InAl3P4 in P-43m, aluminum-site silicon (SiAl), ordered phase of the alloy, optimal growth conditions for incorporation, chemical potentials of 0 eV (Si) and -1.13 eV (Al) relative to their elemental references
functional: r²SCAN with HSE06 band edges + a hydrogenic model with r²SCAN's band mass
remark: not checked against measurements
formation energy with Fermi level at valence band top (charge 0): 1.22 eV

wurtzite AlN in P63mc, interstitial O, net spin 1 μB at charge -1 and 0 μB at charge -2, in a metastable form at charge -2
functional: r²SCAN
remark: one charge is never the lowest (negative U); such energies were too low in their lab check
vertical emission energy if radiative (electron capture at charge -1): 0.60 eV
vertical photoionization energy (electron release from charge -2): 3.74 eV
vertical emission energy if radiative (hole capture at charge -2): 1.17 eV
vertical photoionization energy (hole release from charge -1): 4.31 eV

adsorbed Cl2 on the clean p(2×2)-reconstructed Si0.5Ge0.5(100) surface with buckled dimers, coverage 0.82 per nm², reacted: split into 2 × Cl (on Si), 1 Cl-Cl bond opened
functional: ωB97M-V//r²SCAN+rVV10
remark: the same calculation in r2SCAN+rVV10 missed its lab check; one random arrangement of the alloy
reactive adsorption energy from the gas (negative if exothermic): -5.21 eV

polar orthorhombic (Pca21) ZrO2 with Sn on 6.25% of the cation sites, (001) film at +2% biaxial strain, one quasi-random Zr30Sn2O64 cell
functional: r²SCAN+rVV10
mean Born effective charge of Sn: 4.52 e
mean Born effective charge of Zr: 5.36 e
mean Born effective charge of O: -2.65 e